Crystal, System, Theory, Remark, Result
N on C's site near the interface of nitrided SiO2 on the polar faces of 4H-SiC, "nitrided SiO2/4H-SiC interface 1 (Si face, (0001)), 1.4 Å into the 4H-SiC", TASK, one site in one model; one charge is only metastable; the same calculation in HSE06 missed its lab check, "E_t − E_v (+1/0), 4H-SiC 3.12 eV"
a Si vacancy near the interface of Al2O3 on 4H-SiC(0001), "4.0 Å into the 4H-SiC from interface 2, the C face, (000-1), of 4H-SiC against Al2O3, at a site bonded to 4 C", HISS, one site in one model; a metastable level in HSE06; the defect moves or rebonds away from this site; includes a wider rearrangement of the stack; involves a charge that breaks a bond of the interface's own; not converged with the cell's size; a broken-symmetry spin state; the same calculation in HSE06 missed its lab check, "E_t − E_v (-1/-2), 4H-SiC 0.61 eV"